r2SCAN gives SrBe2N2 (I4/mcm) a shear modulus of elasticity of 75 GPa and an E of 184 GPa.

r2SCAN predicts that LaMgGa4 intermetallic (P6/mmm) has a magnetic moment per atom of 0.00 μB per atom.

r2SCAN gives a single cadmium impurity atom in Co7Ni intermetallic (Fm-3m) a solution enthalpy ΔH_sol of cadmium of 1.58 eV, a solution energy of Cd referenced to its chemical potential at saturation of 1.58 eV and a V(cell with one Cd solute) − V(pristine cell) of 8.1 Å3.

r2SCAN gives SrCaLa8Si6O26 (P3) a bulk modulus B0 of 122 GPa.